Calculated properties

orthorhombic RbIO3 in No. 31 by G0W0+BSE → median energy of the optical transitions 7.887 eV
GeBiO2I in I4mm by HSE06+BSE → median energy of the optical transitions 4.856 eV
monoclinic AuRbO2 in No. 12, keeping the KAuO2 lattice by HSE06+BSE → median energy of the optical transitions 7.460 eV
tetragonal Li2NaKSe2 in No. 99 by LDA → median energy of the optical transitions 5.524 eV
tetragonal CaKSb in No. 129 by mBJ → median energy of the optical transitions 4.062 eV
NaCuAl2O4 in R-3m, 1 + 1 superlattice by CAM-B3LYP → median energy of the optical transitions 17.92 eV
cubic IrNaRb2O6 in No. 225 by r2SCAN (remark: doubtful: two programs disagree under PBEsol) → median energy of the optical transitions 1.952 eV
Sr3Lu2O5Te in P4/mmm, on the lattice of Sr3Sc2O5Te by r2SCAN → median energy of the optical transitions 7.248 eV